the strontium calcium phosphide Sr2CaP4 (#43) was studied in r2SCAN, where its lowest energy change on exchanging the positions of two dissimilar atoms equals 0.07 eV. Within r2SCAN+rVV10, silicon arsenide (#194) is found to have a lowest energy change on exchanging the positions of two dissimilar atoms of 1.53 eV. Mn2RhTe6 (P-31m) was studied in r2SCAN, where its lowest energy change on exchanging the positions of two dissimilar atoms equals 0.01 eV. the iron aluminum germanide Fe6AlGe (#123) (elements: metals) was studied in r2SCAN, where its lowest energy change on exchanging the positions of two dissimilar atoms equals -0.07 eV. Within r2SCAN, La2MgNi2 (P4/mbm) is found to have a lowest energy change on exchanging the positions of two dissimilar atoms of 1.17 eV. Within r2SCAN+rVV10, silicon monotelluride (#160) (elements: metals) is found to have a lowest energy change on exchanging the positions of two dissimilar atoms of 0.22 eV. intermetallic La2Cu5Ga3 (#6) (elements: metals) was studied in r2SCAN, where its lowest energy change on exchanging the positions of two dissimilar atoms equals 0.13 eV. Within r2SCAN, Co2NbSi (Fm-3m) is found to have a lowest energy change on exchanging the positions of two dissimilar atoms of 0.91 eV. Within r2SCAN, Th2FeAl4Ge2 (I4/mmm) is found to have a lowest energy change on exchanging the positions of two dissimilar atoms of 1.04 eV. the terbium cobalt aluminum germanide Tb2CoAl4Ge2 (#139) was studied in r2SCAN, where its lowest energy change on exchanging the positions of two dissimilar atoms equals 1.38 eV. Within r2SCAN, the magnesium mercury zinc selenide Mg2HgZnSe4 (#121) is found to have a lowest energy change on exchanging the positions of two dissimilar atoms of 0.02 eV. Within r2SCAN+rVV10, 1T-GeTe2 (P-3m1) (elements: metals) is found to have a lowest energy change on exchanging the positions of two dissimilar atoms of 0.08 eV. Within r2SCAN+rVV10, intermetallic Ca2Pd2Bi (#71) is found to have a lowest energy change on exchanging the positions of two dissimilar atoms of 0.90 eV. the magnesium mercury zinc sulfide Mg2HgZnS4 (#121) was studied in r2SCAN+rVV10, where its lowest energy change on exchanging the positions of two dissimilar atoms equals 0.03 eV. the strontium zirconium nitride Sr4ZrN4 (#2) was studied in HSE06, where its lowest energy change on exchanging the positions of two dissimilar atoms equals 1.87 eV. intermetallic BaMg2Bi2 (#164) was studied in r2SCAN (remark: another defect is cheaper), where its lowest energy change on exchanging the positions of two dissimilar atoms equals 2.89 eV.